Computed values

r2SCAN+rVV10 run on Al,Ga-codoped t-Hf0.5Zr0.5O2 (P42/nmc) with 6.25% Al and 6.25% Ga on the cation sublattice and 3.12% of O sites vacant for charge compensation, no applied stress, one SQS realization with cell contents Hf14Zr14Al2Ga2O62 (remark: not checked against measurements; the tetragonal cell is distorted, and is tetragonal only on average) finished: Hill bulk modulus = 186 GPa, Hill shear modulus = 72 GPa
DFT (r2SCAN) run on ZrO2:Ba (Pca2₁, 9.38% cation-site substitution, 4.69% of O sites vacant for charge balance), no applied stress, one SQS realization with cell contents Zr29Ba3O61 (remark: not checked against measurements; the polar phase is strongly distorted) finished: Hill bulk modulus = 163 GPa, Hill shear modulus = 68 GPa
r2SCAN+rVV10 run on Pca21-phase Hf0.5Zr0.5O2 with silicon on 3.12% of its cation sites and charge-uncompensated vacancies on 1.56% of its O sites, no applied stress, one SQS realization with cell contents Zr16Hf15SiO63 (remark: not checked against measurements) finished: Hill bulk modulus = 201 GPa, Hill shear modulus = 107 GPa
hybrid DFT (HSE06) run on polar orthorhombic (Pca21) ZrO2 with V on 12.5% of the cation sites and N on 6.25% of the anion sites, no applied stress, one SQS realization with cell contents Zr28V4O60N4 (remark: not checked against measurements; the polar phase is strongly distorted; a more distorted form of the stress-free polar phase is lower) finished: Hill bulk modulus = 170 GPa, Hill shear modulus = 73 GPa
r2SCAN+rVV10 run on aluminum and fluorine co-doped monoclinic ZrO2 (P21/c) with cation-site and anion-site dopant fractions of 12.5% and 6.25% respectively, no applied stress, one SQS realization with cell contents Zr28Al4O60F4 (remark: not checked against measurements) finished: Hill bulk modulus = 202 GPa, Hill shear modulus = 84 GPa
r2SCAN+rVV10 run on polar orthorhombic (Pca21) Hf0.5Zr0.5O2 with Y on 3.12% of the cation sites and Ta on 3.12% of the cation sites, stress-free, one quasi-random Hf15Zr15YTaO64 cell (remark: not checked against measurements) finished: Hill bulk modulus = 217 GPa, Hill shear modulus = 113 GPa
DFT (r2SCAN) run on polar orthorhombic (Pca21) HfO2 with Yb on 18.8% of the cation sites and compensating vacancies on 4.69% of the O sites, stress-free, one quasi-random Hf26Yb6O61 cell (remark: not checked against measurements; the polar phase is strongly distorted; a more distorted form of the stress-free polar phase is lower) finished: Hill bulk modulus = 207 GPa, Hill shear modulus = 88 GPa
hybrid DFT (HSE06) run on Hf0.5Zr0.5O2 in the polar orthorhombic Pca2_1 structure with Al replacing 12.5% and Si replacing 6.25% of the cations, charge-balanced by vacancies on 3.12% of the O sites, no applied stress, one SQS realization with cell contents Hf13Zr13Al4Si2O62 (remark: not checked against measurements; the polar phase is strongly distorted; uncertain, as one strain is very soft) finished: Hill bulk modulus = 154 GPa, Hill shear modulus = 62 GPa